First-principles data

When AlB2-type ZrB2 in #191 (+6.75% shear deformation between [11-20] and [1-100]) is calculated with MACE-MPA-0 (machine-learned potential), the softest optical mode frequency at q = 0 (negative if unstable) is 390.2 cm-1.